RPBE on r²SCAN+rVV10 geometries run on lone cesium atom on a free-standing one-layer 1T-ZrS2 membrane with one missing S atom in the top face (remark: the same calculation in r2SCAN+rVV10 missed its lab check) finished: energy relative to the free atom (at the transition state for passing through) = 2.83 eV, energy relative to an adatom on the pristine sheet (at the transition state for passing through) = 5.50 eV
HSE06+rVV10 on r²SCAN+rVV10 geometries run on isolated Nb atom on defective free-standing ML InSe (one V_Se, upper face) (remark: the same calculation in r2SCAN+rVV10 missed its lab check; the highest hop lies on one face, not in the crossing) finished: energy relative to the free atom (at the transition state for passing through) = -2.20 eV, energy relative to an adatom on the pristine sheet (at the transition state for passing through) = 0.24 eV